DFT results

ScHfRhZn (P4mm), (110) surface, 6.9 Å film
functional: PET-OMat-S (machine-learned potential)
specific surface energy: 1.4 J m⁻²

InGa2AlP4(11-20) slab (P3m1), 9.8 Å thick film
functional: PBEsol+D3(BJ)
remark: doubtful: it includes the strain energy of another functional's geometry
specific surface energy: 1.0 J m⁻²

Zr4AgZn(110) slab (P4/mmm), 9.2 Å thick film
functional: SevenNet-0 (machine-learned potential)
specific surface energy: 1.4 J m⁻²

TiCoNi2Al2(010) slab (Cmmm), 6.2 Å thick film
functional: optPBE-vdW
remark: doubtful: it includes the strain energy of another functional's geometry
specific surface energy: 1.5 J m⁻²

Ba2CaSeO6(110) slab (Fm-3m), 8.7 Å thick film
functional: PBEsol
specific surface energy: 1.2 J m⁻²

Nb5Ga3 (I4/mcm), (101) surface, 11.3 Å film
functional: PBEsol
specific surface energy: 2.3 J m⁻²

CaZrO3 (Cmcm), (010) surface, 20.7 Å film
functional: PBEsol
specific surface energy: 1.6 J m⁻²

RuRh3(111) slab (Pm-3m), 8.7 Å thick film
functional: r²SCAN+SOC
remark: doubtful: it includes the strain energy of another functional's geometry
specific surface energy: 2.4 J m⁻²

MgCdS2(010) slab (Pmc21), 14.1 Å thick film
functional: BEEF-vdW
remark: doubtful: it includes the strain energy of another functional's geometry
specific surface energy: 0.4 J m⁻²

La3IrPt2(100) slab (C2/m), 20.6 Å thick film
functional: PET-MAD-S 1.6 (machine-learned potential)
specific surface energy: 1.1 J m⁻²

Pd3S (Cmcm), (100) surface, 11.0 Å film
functional: PBEsol
specific surface energy: 1.5 J m⁻²

YScAl2N4(11-20) slab (R3m), 6.2 Å thick film
functional: PET-OMat-S (machine-learned potential)
specific surface energy: 1.7 J m⁻²